3C-SiC (space group F-43m), Mg atom occupying a C lattice site, charge +1, 1 unpaired electron, Mg relaxed off the site, like an interstitial beside a vacancy, no free-carrier scattering, 1e20 defects/cm³ | r2SCAN + T-matrix and Boltzmann transport (remark: this method missed its lab check on dopants that give free carriers; the defect's scattering is probably a little low; leaves out scattering by the defect's spin or reorientation; may not be converged in the phonon mesh; rough, as its electronic state depends on the k-points) | lattice thermal conductivity at 200 K: 190 W/(m K) | lattice thermal conductivity at 400 K: 123 W/(m K) | lattice thermal conductivity at 600 K: 94.0 W/(m K)
monoclinic ZrO<sub>2</sub>, As atom occupying an O lattice site, threefold O site, charge +5, As relaxed off the site, like an interstitial beside a vacancy, no free-carrier scattering, 1e20 defects/cm³, averaged over directions | HSE06 (partly with r2SCAN force constants) + T-matrix and Boltzmann transport (remark: the same calculation in r2SCAN missed its lab check on dopants that give free carriers; the defect's scattering is probably a little low; the host's anharmonic force constants fit less well than usual) | lattice thermal conductivity at 200 K: 9.58 W/(m K) | lattice thermal conductivity at 400 K: 5.92 W/(m K) | lattice thermal conductivity at 600 K: 4.49 W/(m K)
AlSb (space group F-43m), interstitial Zn, neutral, 1e20 defects/cm³ | r2SCAN + T-matrix and Boltzmann transport (remark: this method missed its lab check) | lattice thermal conductivity at 200 K: 34.1 W/(m K) | lattice thermal conductivity at 400 K: 20.5 W/(m K) | lattice thermal conductivity at 600 K: 14.7 W/(m K)
monoclinic Ga<sub>2</sub>O<sub>3</sub>, Rh atom occupying a Ga lattice site, octahedral Ga site, neutral, 1e20 defects/cm³, averaged over directions | HSE06 (partly with r2SCAN force constants) + T-matrix and Boltzmann transport (remark: the same calculation in r2SCAN missed its lab check) | lattice thermal conductivity at 200 K: 26.1 W/(m K) | lattice thermal conductivity at 400 K: 11.4 W/(m K) | lattice thermal conductivity at 600 K: 7.42 W/(m K)
Si, substitutional Te, neutral, 1e20 defects/cm³ | r2SCAN + T-matrix and Boltzmann transport (remark: this method missed its lab check; rough, as its electronic state depends on the k-points; sensitive to a small gap between the defect's levels) | lattice thermal conductivity at 200 K: 76.6 W/(m K) | lattice thermal conductivity at 400 K: 46.7 W/(m K) | lattice thermal conductivity at 600 K: 34.6 W/(m K)
rutile SnO2 (space group P42/mnm), Fe on Sn's site, charge -1, 5 unpaired electrons, no free-carrier scattering, 1e20 defects/cm³, averaged over directions | HSE06 (partly with r2SCAN force constants) + T-matrix and Boltzmann transport (remark: the same calculation in r2SCAN missed its lab check on dopants that give free carriers; the defect's scattering is probably a little low; leaves out scattering by the defect's spin or reorientation) | lattice thermal conductivity at 200 K: 71.2 W/(m K) | lattice thermal conductivity at 400 K: 31.6 W/(m K) | lattice thermal conductivity at 600 K: 20.2 W/(m K)
alpha-Al<sub>2</sub>O<sub>3</sub> (space group R-3c), P in an interstitial position, charge -1, no free-carrier scattering, 1e20 defects/cm³, averaged over directions | PBEsol (partly with r2SCAN force constants) + T-matrix and Boltzmann transport (remark: the same calculation in r2SCAN missed its lab check on dopants that give free carriers; the defect's scattering is probably a little low) | lattice thermal conductivity at 200 K: 35.6 W/(m K) | lattice thermal conductivity at 400 K: 18.0 W/(m K) | lattice thermal conductivity at 600 K: 12.8 W/(m K)
monoclinic HfO<sub>2</sub>, Mn atom occupying a Hf lattice site, charge -2, 5 unpaired electrons, no free-carrier scattering, 1e20 defects/cm³, averaged over directions | PBEsol (partly with r2SCAN force constants) + T-matrix and Boltzmann transport (remark: the same calculation in r2SCAN missed its lab check on dopants that give free carriers; the defect's scattering is probably a little low; leaves out scattering by the defect's spin or reorientation; the host's anharmonic force constants fit less well than usual) | lattice thermal conductivity at 200 K: 17.0 W/(m K) | lattice thermal conductivity at 400 K: 8.54 W/(m K) | lattice thermal conductivity at 600 K: 5.90 W/(m K)
diamond-cubic Ge (space group Fd-3m), I on Ge's site, charge +1, no free-carrier scattering, 1e20 defects/cm³ | r2SCAN + T-matrix and Boltzmann transport (remark: this method missed its lab check on dopants that give free carriers; rough, as its electronic state depends on the k-points; sensitive to a small gap between the defect's levels) | lattice thermal conductivity at 200 K: 34.7 W/(m K) | lattice thermal conductivity at 400 K: 21.6 W/(m K) | lattice thermal conductivity at 600 K: 16.0 W/(m K)